Calculated properties

Within a collision-limit estimate on PBE0-D3(BJ), the gas-phase reaction SbMe2(SMe) → SbMe2 + SMe (remark: not checked against measurements) is found to have a log10 k_∞ (s⁻¹), upper bound, 200 °C of -9.3, a log10 k_∞ (s⁻¹), upper bound, 300 °C of -4.6 and a log10 k_∞ (s⁻¹), upper bound, 400 °C of -1.2. the gas-phase dissociative ionization e⁻ + Ru(PhEt)(C4H6) → Ru(C4H6)⁺ + PhEt + 2 e⁻ (PhEt: ethylbenzene, ligand: butadiene) was studied in B2GP-PLYP-D3(BJ)//ωB97X-D3(BJ) (remark: not checked against measurements), where its thermodynamic threshold (T = 0 K) equals 9.99 eV.